Computed values

## orthorhombic ordered Sr0.25Ca0.75Ag (space group #25)
r2SCAN results
shear modulus: 15.1 GPa
Young's modulus: 39.7 GPa
Poisson ratio: 0.31
density: 4.74 g/cm³
hydrostatic bulk modulus: 35.1 GPa
universal anisotropy index: 0.56

## tetragonal VPd3Cu2 (space group #123)
r2SCAN results
shear modulus: 59.6 GPa
Young's modulus: 160 GPa
Poisson ratio: 0.34
density: 10.1 g/cm³
hydrostatic bulk modulus: 170 GPa
universal anisotropy index: 2.1

## monoclinic Cs2Sc2ZrS6 (space group #12)
r²SCAN+rVV10 results
shear modulus: 25.4 GPa
Young's modulus: 63.9 GPa
Poisson ratio: 0.26
density: 3.55 g/cm³
hydrostatic bulk modulus: 43.8 GPa
universal anisotropy index: 1.0

## ZnAl2Te2Se2 (space group C2)
r²SCAN+rVV10 results
shear modulus: 24.5 GPa
Young's modulus: 61.5 GPa
Poisson ratio: 0.25
density: 4.65 g/cm³
hydrostatic bulk modulus: 41.5 GPa
universal anisotropy index: 0.92

## MgVP2O7 (space group P21/c)
r²SCAN+U results
shear modulus: 64.1 GPa
Young's modulus: 164 GPa
Poisson ratio: 0.28
density: 3.35 g/cm³
hydrostatic bulk modulus: 124 GPa
universal anisotropy index: 0.77

## rhombohedral Sr3Y3MgS8 (space group #166)
r²SCAN+rVV10 results
shear modulus: 40.7 GPa
Young's modulus: 101 GPa
Poisson ratio: 0.25
density: 3.65 g/cm³
hydrostatic bulk modulus: 66.8 GPa
universal anisotropy index: 0.84

## monoclinic Ti3Bi (space group #11)
r2SCAN results
shear modulus: 43.3 GPa
Young's modulus: 114 GPa
Poisson ratio: 0.31
density: 7.74 g/cm³
hydrostatic bulk modulus: 100 GPa
universal anisotropy index: 1.7

## monoclinic CuVTe2 (space group #11)
r2SCAN results
shear modulus: 34.4 GPa
Young's modulus: 85.8 GPa
Poisson ratio: 0.24
density: 6.66 g/cm³
hydrostatic bulk modulus: 55.1 GPa
universal anisotropy index: 0.13

## tetragonal Ti3PdZn2 (space group #99)
r2SCAN results
shear modulus: 61.2 GPa
Young's modulus: 160 GPa
Poisson ratio: 0.31
density: 6.83 g/cm³
hydrostatic bulk modulus: 137 GPa
universal anisotropy index: 2.4

## Ca3LaGe2 (space group Pmc21)
r2SCAN results
shear modulus: 23.4 GPa
Young's modulus: 59.3 GPa
Poisson ratio: 0.27
density: 3.91 g/cm³
hydrostatic bulk modulus: 42.2 GPa
universal anisotropy index: 0.20

## VCr3Ir4 (space group I4/mmm)
r2SCAN results
shear modulus: 136 GPa
Young's modulus: 344 GPa
Poisson ratio: 0.26
density: 14.8 g/cm³
hydrostatic bulk modulus: 239 GPa
universal anisotropy index: 0.73

## tetragonal Rh2PdIn3 (space group #123)
r2SCAN results
shear modulus: 47.7 GPa
Young's modulus: 130 GPa
Poisson ratio: 0.36
density: 10.8 g/cm³
hydrostatic bulk modulus: 157 GPa
universal anisotropy index: 1.9